DFT results

Compound	Space group	Case	Method	Remark	Specific surface energy [J m⁻²]
Pb8In15SbO40	Cm	(010) surface	DFT (r2SCAN)	-	0.7
(130)-oriented MoSiB surface	#63	-	DFT (r2SCAN)	-	1.1
Hf3MnN	Cmcm	(110) surface	DFT (r2SCAN)	-	2.1
(110)-oriented Lu2Mn2O7 surface	#227	-	DFT (r2SCAN)	may be polar	1.7
(111)-oriented Th5Si4 surface	#92	-	DFT (r2SCAN)	-	1.4
Ag2GeS3	Cmc21	(100) surface	r²SCAN+rVV10	-	0.3
(001)-oriented BaAg2GeS4 surface	#121	-	DFT (r2SCAN)	-	0.3
(0001)-oriented Ti3NbAl2C2 surface	#156	-	DFT (r2SCAN)	-	2.1
(410)-oriented SmAgAs2 surface	#62	-	DFT (r2SCAN)	perhaps lowered by a distortion	0.9
(01-12)-oriented Nd2Mn4Ir13 surface	#160	-	DFT (r2SCAN)	-	2.0
(210)-oriented InAs2Te surface	#123	-	r²SCAN+rVV10	perhaps lowered by a distortion	0.2
MgZnSn	P63mc	(11-20) surface	DFT (r2SCAN)	-	0.7
(100)-oriented Sc4SiSe3 surface	#139	-	DFT (r2SCAN)	-	0.6
(10-12)-oriented Hf3Ta2Ge3 surface	#193	-	DFT-PBEsol	-	2.3
KPtSb2	Cmcm	(100) surface	r²SCAN+rVV10	-	0.5
(010)-oriented Ag2SiTe3 surface	#44	-	r²SCAN+rVV10	-	0.3
Y3PtO	Cmcm	(011) surface	r²SCAN+rVV10	-	1.4
(010)-oriented HfTi12Sn3O32 surface	#5	-	DFT (r2SCAN)	-	1.3
(11-21)-oriented C14 Ti2Ni3Si surface	-	NSP calculation	DFT-PBEsol	-	2.6
(101)-oriented TaCo2Al5 surface	#139	NSP calculation	DFT (r2SCAN)	-	2.3
(010)-oriented clinopyroxene CaMnGe2O6 surface	-	-	r²SCAN+U	-	0.9
(11-20)-oriented La5CuBi3 surface	#193	-	DFT (r2SCAN)	-	0.8
Cu2HgGeTe3Se	Cm	(20-1) surface	r²SCAN+rVV10	-	0.5
(310)-oriented MnFe4SiB2 surface	#140	-	DFT (r2SCAN)	-	2.5
CaHfSb2	R-3m	(10-14) surface	DFT (r2SCAN)	-	0.5
(221)-oriented Ho3GaO6 surface	#36	-	DFT (r2SCAN)	may be polar	1.3
(0001)-oriented TcOs surface	#187	-	DFT (r2SCAN)	-	2.9
(11-1)-oriented Li2In2SiSe6 surface	#9	-	DFT (r2SCAN)	may be polar	0.3
(110)-oriented Pd2AgAl surface	#123	-	DFT (r2SCAN)	-	1.4
(131)-oriented La4PdO8 surface	#65	-	r²SCAN+U+rVV10	may be polar	1.7
(101)-oriented Mg2CdZn2Se5 surface	#119	-	r²SCAN+rVV10	-	0.6
(013)-oriented Co2CuGe2 surface	#51	-	DFT (r2SCAN)	-	1.5